First-principles data

| Formula | Space group | System | Method | Remark | Result |
|---|---|---|---|---|---|
| indium phosphide | - | arsenic-on-indium substitution (As(In)), charge +1, spin 1/2, about Td symmetry, nucleus: P with 1 As at 2.47 Å and 3 In at 2.60 Å, with the most spin, mean of 4 alike | r²SCAN on HSE06 geometries | - | net spin on the atom (in its Voronoi cell) 0.177 electrons |
| 4H-SiC | P63mc | Al on C's site, on the quasi-cubic site of C, net spin 2 μB at charge +3 and 1 μB at charge +2 | DD-r²SCAN | the spin is unsure; the same atoms are lower as another defect; such values missed their lab check | vertical emission energy if radiative (electron capture at charge +3) 2.21 eV; vertical photoionization energy (electron release from charge +2) 3.14 eV; vertical emission energy if radiative (hole capture at charge +2) 0.36 eV; vertical photoionization energy (hole release from charge +3) 1.29 eV |